Simulation summary

According to a calculation of effective masses (r2SCAN on HSE06's structure, without spin-orbit coupling), MgGa2SnN4 [I-42m] has an electron DOS mass of 0.17 mₑ, a m*_DOS,h of 2.92 mₑ, an average hole effective mass of 1.15 mₑ, a smallest vertical gap to the next band up among states near the conduction band edge of 1.90 eV, a minimum directional electron effective mass of 0.17 mₑ and a maximum directional electron effective mass of 0.17 mₑ.